{"compound": "cubic molybdenum (Mo)", "space_group": "Im-3m", "system": "cleavage along a (100) plane doped with Cu at Mo sites, Γ_Cu = 2.52 nm⁻² (1 per 4 primitive 2D cells), cell charge q = 0, cleaved between atomic planes spaced by 1.58 Å", "method": "RPBE on rescaled r²SCAN geometries", "remark": "the same calculation in r2SCAN missed its lab check; may be of another magnetic state", "change in relaxed work of separation per Cu atom (bulk-to-surface segregation energy, negative if embrittling) [eV]": -1.90, "relaxed (W_sep − W_sep,pure)/W_sep,pure [%]": -12.7}